With r2SCAN+rVV10, we obtain for B2 YAu an enthalpy of formation of -0.90 eV per atom.
With LDA, we obtain for Ni3P (space group I-4) an enthalpy of formation of -0.54 eV per atom. When it is measured, the formation enthalpy is -200.2 kJ/mol (298 K, relative to white phosphorus).
With PET-OMATPES (a learned potential that was trained on r2SCAN), at its own relaxed structure and not DFT's, we obtain for full-Heusler Mn2VGa an enthalpy of formation of -0.39 eV per atom.
With PBE, we obtain for FeB-type YNi an enthalpy of formation of -0.44 eV per atom.